At the PET-OMat-S (machine-learned potential) level, MgZrPdAg (space group F-43m) (on the lattice of MgZrPdZn) shows a compression modulus of 126 GPa.
According to SG4, Ca₂Ag₈BiSb (calcium silver bismuth antimonide) (space group P4̄m2) (under +6.75% shear between [100] and [001]) has a density of states N(E) averaged over approximately EF ± 0.4 eV of 0.341 states/eV per atom.
According to RPA@r2SCAN, V₄CrRu intermetallic (space group P4/mmm) has a formation energy from the elements of -0.23 eV atom⁻¹.
At the r2SCAN+SOC level, rubidium tantalate (space group Pm3̄m) (in the unit cell of KTaO₃) shows a conduction-band effective mass of 0.40 m_0.
According to PET-OMAD-S (machine-learned potential), CaB₂S₄ (space group I4/m) has a formation energy from the elements of -0.90 eV atom⁻¹.
According to HSE06+D3(BJ), TiSTe (space group P3m1) (on the lattice of HfSTe) has a computed band-gap energy of 0.47 eV.
At the r2SCAN-L level, NbAu4 (space group R-3m) shows a computed band-gap energy of 0.00 eV.
At the r2SCAN+D3(BJ) level, C₂₀Cl₁₄N₄ (space group P1̄) (P = 3 GPa) shows a computed band-gap energy of 1.31 eV.